DFT results

Ba2Sr2Ca3 (R-3m), La substituting for Ca (next to 3 Ba, 1 Ca and 4 Sr), 1 in 12 / PBEsol / N(E) within ~0.4 eV of E_F 1.438 states/eV per atom
rhombohedral Pd₂Te₃ (R3̄m) / vdW-DF2 / N(E) within ~0.4 eV of E_F 0.558 states/eV per atom
orthorhombic Al₄Cu₂Rh (Cmmm), Ag replacing Cu (Ag_Cu), substituted fraction x = 1/8 / LDA / N(E) within ~0.4 eV of E_F 0.231 states/eV per atom
rhombohedral Sn₃Au₂ (R3̄c), Pt replacing Au (Pt_Au), substituted fraction x = 1/12 / optB88-vdW / N(E) within ~0.4 eV of E_F 0.451 states/eV per atom
orthorhombic Mg₆Ba₂Si₂Ge (Amm2) / PBEsol / N(E) within ~0.4 eV of E_F 0.397 states/eV per atom / Ba₂Mg₆Ge₃–Ba₂Mg₆Si₃ mixing energy (P6̄2m endmembers as reference) -0.021 meV atom⁻¹
rhombohedral Al₄NiCo₂Rh (R3̄m) / r²SCAN / N(E) within ~0.4 eV of E_F 0.282 states/eV per atom / spin polarization near E_F 27.47 % / largest local spin magnetic moment μ_spin 0.946 μ_B
monoclinic SnPd₅Mg₆ (C2/m) / HSE06 / N(E) within ~0.4 eV of E_F 0.299 states/eV per atom
NbWSe2Te2 (Cm) / OFR2 / N(E) within ~0.4 eV of E_F 0.605 states/eV per atom
tetragonal Ga₃Au₄La₂Sb (P4̄m2), neutral La vacancy (V_La), 30-site supercell / HSE06 / N(E) within ~0.4 eV of E_F 0.418 states/eV per atom
rhombohedral AlZnAg₂Sc₄ (R3̄m), neutral Ag antisite on the Sc site (Ag_Sc) (14-fold site), 32-site supercell / optPBE-vdW / N(E) within ~0.4 eV of E_F 0.892 states/eV per atom
hexagonal TlTi₂C (P6₃/mmc), B replacing C (B_C), substituted fraction x = 1/8 / PBEsol / N(E) within ~0.4 eV of E_F 0.403 states/eV per atom
monoclinic In₂Au₄Sb (P2₁/m), neutral Au vacancy (V_Au) (10-fold site), 28-site supercell / HSE06 / N(E) within ~0.4 eV of E_F 0.350 states/eV per atom